Computed values

Task: estimate the LAK on r²SCAN geometries result for 3C-SiC (F-43m) containing 1.5×10²¹ cm⁻³ of substitutional As_C (3.12% of the C sublattice) (periodic dopants in charge state q = 0, undoped lattice parameters from r2SCAN, w/o SOC) (remark: not checked against measurements).
Answer: shift on doping of the lowest level into which the valence band edge splits -0.801 eV, spectral weight of the lowest level into which the valence band edge splits 7 %, shift on doping of the second-lowest level into which the valence band edge splits 0.061 eV and spectral weight of the second-lowest level into which the valence band edge splits 91 %

Q: What does HSE06 on r²SCAN geometries give for GaN:Zn (P6₃mc) with [Zn] = 9.2×10²⁰ cm⁻³ (2.08% of Ga sites) (periodic dopants in charge state q = 0, undoped lattice parameters from r2SCAN, w/o SOC) (remark: not checked against measurements)?
A: The shift on doping of the lowest level into which the valence band edge splits is -0.379 eV, the spectral weight of the lowest level into which the valence band edge splits is 8 %, the shift on doping of the second-lowest level into which the valence band edge splits is 0.156 eV and the spectral weight of the second-lowest level into which the valence band edge splits is 89 %.

Q: What does LAK on r²SCAN geometries give for diamond (Fd-3m) with N on 1.56% of the C sites (2.8×10²¹ cm⁻³) (periodic array of neutral dopants, at the undoped r2SCAN lattice, site symmetry 3m, no spin-orbit coupling) (remark: not checked against measurements)?
A: The shift on doping of the lowest level into which the valence band edge splits (minority spin) is -0.098 eV, the spectral weight of the lowest level into which the valence band edge splits (minority spin) is 66 %, the shift on doping of the second-lowest level into which the valence band edge splits (minority spin) is 0.187 eV and the spectral weight of the second-lowest level into which the valence band edge splits (minority spin) is 30 %.

Q: What does DFT (r2SCAN) give for 4H-SiC (P63mc) with B on 1.56% of the C sites (7.6×10²⁰ cm⁻³) (periodic array of neutral dopants, site beside 4 Si (quasi-cubic), at the undoped r2SCAN lattice, site symmetry 3m, no spin-orbit coupling) (remark: not checked against measurements; another form is close in energy, and other methods may prefer it; its carriers are neither clearly free nor bound; the valence band edge is ill-defined)?
A: The shift on doping of the lowest level into which the valence band edge splits (minority spin) is -0.208 eV, the spectral weight of the lowest level into which the valence band edge splits (minority spin) is 40 %, the shift on doping of the second-lowest level into which the valence band edge splits (minority spin) is 0.254 eV and the spectral weight of the second-lowest level into which the valence band edge splits (minority spin) is 59 %.

Q: What does TASK on r²SCAN geometries give for GaN (P63mc) with Te on 2.08% of the N sites (9.2×10²⁰ cm⁻³) (periodic array of neutral dopants, at the undoped r2SCAN lattice, no spin-orbit coupling) (remark: not checked against measurements)?
A: The shift on doping of the lowest level into which the valence band edge splits is -0.366 eV, the spectral weight of the lowest level into which the valence band edge splits is 14 %, the shift on doping of the second-lowest level into which the valence band edge splits is 0.092 eV and the spectral weight of the second-lowest level into which the valence band edge splits is 81 %.

Q: What does HSE06 on r²SCAN geometries give for SiGe (F-43m) with Tl on 3.12% of the Si sites (7.3×10²⁰ cm⁻³) (ordered alloy, periodic array of neutral dopants, at the undoped r2SCAN lattice, no spin-orbit coupling) (remark: not checked against measurements)?
A: The shift on doping of the lowest level into which the valence band edge splits is -0.717 eV, the spectral weight of the lowest level into which the valence band edge splits is 15 %, the shift on doping of the second-lowest level into which the valence band edge splits is 0.233 eV and the spectral weight of the second-lowest level into which the valence band edge splits is 83 %.

Q: What does DFT (r2SCAN) give for 3C-SiC (F-43m) containing 1.5×10²¹ cm⁻³ of substitutional Te_C (3.12% of the C sublattice) (periodic dopants in charge state q = 0, undoped lattice parameters from r2SCAN, w/o SOC) (remark: not checked against measurements)?
A: The shift on doping of the lowest level into which the valence band edge splits is -0.776 eV, the spectral weight of the lowest level into which the valence band edge splits is 10 %, the shift on doping of the second-lowest level into which the valence band edge splits is 0.052 eV and the spectral weight of the second-lowest level into which the valence band edge splits is 88 %.

Q: What does LAK on r²SCAN+rVV10 geometries give for 2H-MoSe2 (P63/mmc) with As on 6.25% of the Se sites (2.0×10²¹ cm⁻³) (bulk layered crystal, periodic array of neutral dopants, at the undoped r2SCAN+rVV10 lattice, no spin-orbit coupling) (remark: not checked against measurements)?
A: The shift on doping of the lowest level into which the valence band edge splits is -0.522 eV, the spectral weight of the lowest level into which the valence band edge splits is 16 %, the shift on doping of the second-lowest level into which the valence band edge splits is 0.283 eV and the spectral weight of the second-lowest level into which the valence band edge splits is 80 %.

Task: estimate the LAK on r²SCAN geometries result for 4H-SiC (space group P6₃mc) with 1.56% of the C atoms replaced by Ga (7.6×10²⁰ cm⁻³) (neutral impurity under periodic boundary conditions, hexagonal-layer site surrounded by 4 Si, site-symmetry group 3m, cell held at the undoped r2SCAN lattice, without spin-orbit coupling) (remark: not checked against measurements; another form is close in energy, and other methods may prefer it).
Answer: shift on doping of the lowest level into which the valence band edge splits (majority spin) -0.133 eV, spectral weight of the lowest level into which the valence band edge splits (majority spin) 79 %, shift on doping of the second-lowest level into which the valence band edge splits (majority spin) 0.962 eV and spectral weight of the second-lowest level into which the valence band edge splits (majority spin) 17 %

Q: What does DFT (r2SCAN) give for SiGe (F-43m) at a substitutional Tl doping level of 7.3×10²⁰ cm⁻³ (Ge-site dopant fraction x = 3.12%) (ordered-alloy model without spin-orbit coupling, periodic arrangement of neutral dopant atoms, undoped bulk r2SCAN cell dimensions) (remark: not checked against measurements)?
A: The shift on doping of the lowest level into which the valence band edge splits is -0.767 eV, the spectral weight of the lowest level into which the valence band edge splits is 11 %, the shift on doping of the second-lowest level into which the valence band edge splits is 0.191 eV and the spectral weight of the second-lowest level into which the valence band edge splits is 87 %.

Task: estimate the TASK on r²SCAN geometries result for ZnO (P63mc) with Sn on 6.25% of the Zn sites (2.6×10²¹ cm⁻³) (periodic array of neutral dopants, at the undoped r2SCAN lattice, no spin-orbit coupling) (remark: not checked against measurements).
Answer: shift on doping of the lowest level into which the valence band edge splits -0.506 eV, spectral weight of the lowest level into which the valence band edge splits 7 %, shift on doping of the second-lowest level into which the valence band edge splits 0.082 eV and spectral weight of the second-lowest level into which the valence band edge splits 74 %

Q: What does HSE06 on r²SCAN geometries give for 4H-SiC (P63mc) with N on 1.56% of the Si sites (7.6×10²⁰ cm⁻³) (periodic array of neutral dopants, site beside 4 C (quasi-cubic), at the undoped r2SCAN lattice, site symmetry m, no spin-orbit coupling) (remark: not checked against measurements; another form is close in energy, and other methods may prefer it; the valence band edge is ill-defined)?
A: The shift on doping of the lowest level into which the valence band edge splits (minority spin) is -0.235 eV, the spectral weight of the lowest level into which the valence band edge splits (minority spin) is 19 %, the shift on doping of the second-lowest level into which the valence band edge splits (minority spin) is 0.002 eV, the spectral weight of the second-lowest level into which the valence band edge splits (minority spin) is 49 %, the shift on doping of the third-lowest level into which the valence band edge splits (minority spin) is 0.517 eV and the spectral weight of the third-lowest level into which the valence band edge splits (minority spin) is 21 %.